DFT results

An O atom (bonded to 1 In and 2 Zn at 1.91 to 2.06 Å) in low-density a-InGaZnO4 (ρ = 4.75 g/cm³) (non-defective cell, melt-quench realization 5) was studied in HSE06 on r2SCAN geometries (remark: such values missed their lab check; a learned potential made the glass), where its ¹⁷O C_Q equals 5.45 MHz.

Within PBE0-D3(BJ)//ωB97X-D3(BJ), the gas-phase ligand exchange Al(CH3CH(CH3)O)(CH3)2 + SiH3N(CH3)2 → Al(N(CH3)2)(CH3)2 + SiH3OCH(CH3)2 (remark: not checked against measurements) is found to have an enthalpy change of the reaction at 298 K of 6.4 kJ mol⁻¹.